At the HSE06 level, a vacant Si site near the boundary between Si4O5N2 and a Si(001) substrate (1.0 Å into Si from interface 1, site bonded to 1 O and 3 Si) (remark: one site in one model; this method missed its lab check) shows a vertical level above valence band of Si (charge +1 to 0) of 0.69 eV, a relaxation energy after the vertical transition (charge +1 to 0) of 0.29 eV, a vertical level above valence band of Si (charge 0 to +1) of 0.09 eV, a relaxation energy after the vertical transition (charge 0 to +1) of 0.31 eV and a mass-weighted displacement ΔQ between the charge states (+1/0) of 2.5 amu^½ Å.

According to HSE06, Hf on Si's site near the interface of Hf0.5Zr0.5O2/SiO2 on Si(001) (0.1 Å into the amorphous Hf0.5Zr0.5O2 from interface 2, the first interface of SiO2 with Hf0.5Zr0.5O2, at a site bonded to 4 O) (remark: one site in one model; one charge is only metastable; not converged with the cell's size; this method missed its lab check; includes rebonding) has a vertical level above valence band of Si (charge -1 to 0) of -0.01 eV, a relaxation energy after the vertical transition (charge -1 to 0) of 2.27 eV and a mass-weighted displacement ΔQ between the charge states (0/-1) of 21.8 amu^½ Å.

At the HSE06 level, C on Si's site near the interface of SiO2 on Si(001) (model 3) (layer: amorphous SiO2, distance from interface 2: 1.4 Å, bonded atoms: 4 O) (remark: one site in one model; one charge is only metastable; this method missed its lab check; includes rebonding) shows a vertical level above valence band of Si (charge -1 to 0) of 0.22 eV, a relaxation energy after the vertical transition (charge -1 to 0) of 2.45 eV and a mass-weighted displacement ΔQ between the charge states (0/-1) of 14.5 amu^½ Å.

According to HSE06, a vacant Si site near the boundary between HfSiO4 and a Si(001) substrate (site coordinated to 4 Si in the Si layer, 1.8 Å below its upper (001) interface with HfSiO4 (interface 1)) (remark: one site in one model; a nearby site is lower; a lower state of another sort isn't counted; the defect moves or rebonds away from this site; this method missed its lab check) has a vertical level above valence band of Si (charge +2 to +1) of 0.23 eV, a relaxation energy after the vertical transition (charge +2 to +1) of 0.22 eV and a mass-weighted displacement ΔQ between the charge states (+2/+1) of 2.6 amu^½ Å.